| crystal | symmetry | system | theory | remark | result |
|---|---|---|---|---|---|
| GdRhSi | Pnma | (101) surface, ending in Gd2Si over Rh | r2SCAN | - | magnetic moment within the atomic spheres of the uppermost Gd atoms 7.11 μ_B |
| Co5Ni2 | C2/m | (001) surface, ending in Co over Ni, Co, Co and Co | r2SCAN | - | magnetic moment within the atomic spheres of the uppermost Co atoms 2.16 μ_B; magnetic moment within the atomic spheres of the uppermost Ni atoms 0.77 μ_B |
| FeCo3 | Fm-3m | (111) surface, ending in half a plane of Fe over Co | r2SCAN | - | magnetic moment within the atomic spheres of the uppermost Fe atoms 3.15 μ_B; magnetic moment within the atomic spheres of the uppermost Co atoms 2.04 μ_B |
| Mn3(BO3)2 | Pnnm | (010) surface, ending in O over B, 2 O and 3 Mn | r2SCAN+U | - | magnetic moment within the atomic spheres of the uppermost Mn atoms 4.08 μ_B |
| Ti3AuAl2 | Cmmm | (010) surface, ending in Ti over Al | r2SCAN | - | magnetic moment within the atomic spheres of the uppermost Ti atoms 1.08 μ_B |
| brownmillerite-type Sr2Fe2O5 | Ima2, no. 46 | (110) surface plane, half a layer of Fe termination above SrO | r2SCAN+U | - | magnetic moment within the atomic spheres of the uppermost Fe atoms 3.06 μ_B |
| cubic EuF2 | - | (100) surface plane, half a layer of Eu termination above 2 F | r2SCAN | - | magnetic moment within the atomic spheres of the uppermost Eu atoms 6.70 μ_B |
| TbCo4B4 | P42/nmc | (101) surface, ending in half a plane of Tb2B2 over Co | r2SCAN | 4f moments left out | magnetic moment within the atomic spheres of the uppermost Co atoms 0.44 μ_B |